DFT results

At the r2SCAN level, a substitutional Pb impurity at the Ti site in NiAs-type titanium monoselenide (sublattice concentration 1/18) shows a substitutional energy of 3.7 eV. At the HSE06 level, BeZnTe2 (010) in Pna21, orthorhombic (8.2 Å thick layer) shows a surface energy per unit area of 0.3 J/m2. At the r2SCAN level, Pt5Sn in C2/m shows an a-axis lattice constant of 8.750 angstrom, a b lattice parameter of 4.060 angstrom, a cell parameter along the c axis of 5.633 angstrom, a mass density of 18.96 g/cm3, an average nearest-neighbor distance ⟨dNN⟩ of 2.790 angstrom and a lattice angle β of the conventional cell of 106.7 °. According to HSE06, CaMn2Bi2 (010) in P21/m, monoclinic (4.0 Å thick layer) (remark: not the ground state) has a DOS within ~0.2 eV of EF of 0.234 states/eV per atom, a spin polarization near EF of -57.73 % and a largest on-site spin moment of 4.533 μ_B. At the LDA level, the (11-20) surface of SrAl2 in P6/mmm (11.6 Å film) shows a work function Φ of 3.9 eV. At the r2SCAN level, a (100) film of ZrTiAg (about 9 Å thick, with Li for the outermost Ag) shows a DOS within ~0.2 eV of EF of 0.829 states/eV per atom, a spin polarization near EF of 25.67 % and a largest on-site spin moment of 1.459 μ_B. At the r²SCAN+D3(BJ)-ATM level, a substitutional P impurity at the S site (next to 4 Zn) in Mg2Zn3S4Se in I-4m2, tetragonal (sublattice concentration 1/12) shows a net magnetic moment of the simulation cell (spin only) of 1 μ_B and a largest on-site spin moment of 0.332 μ_B. According to HISS, K2MnCl4Br2 (101) in I4/mmm, tetragonal (17.0 Å thick layer) (remark: doubtful: it includes the strain energy of another functional's geometry) has a surface energy per unit area of 0.1 J/m2. At the r2SCAN level, Sr4Nb3SbO14 in Cm shows an average bond length from Nb to its 6 closest atoms of 2.010 angstrom and an average bond length from Sb to its 6 closest atoms of 1.997 angstrom. At the r2SCAN level, a substitutional Mn impurity at the Rh site in La2IrRhP2O2 in P-4m2, tetragonal (sublattice concentration 1/4) shows a DOS within ~0.4 eV of EF of 0.267 states/eV per atom. According to r2SCAN, Ag4Cd2Si2SeSTe6 in P1 has a conduction-band effective mass of 0.12 mₑ. According to HSE06, a neutral Au antisite on the Nb site in NbAu2 in I4/mmm, tetragonal (27-atom simulation cell) has a DOS within ~0.4 eV of EF of 0.539 states/eV per atom. At the r2SCAN level, Hf3MoRu2 (110) in P4/mmm, tetragonal (6.8 Å thick layer) shows a work function Φ of 4.5 eV. At the r2SCAN level, Hf2Al5Ga in C222 shows an average bond length from Al to its 12 closest atoms of 2.888 angstrom. According to HSE06, a substitutional Pb impurity at the Al site in Al4PAsSb2 in I-4, tetragonal (sublattice concentration 1/16) has a calculated maximum gap around the Fermi energy of 0.693 eV and a calculated HOMO-LUMO gap of 0.000 eV. According to r2SCAN, Ni2CuAl4 (11-20) in R-3m, rhombohedral (10.1 Å thick layer) has a work function Φ of 4.7 eV.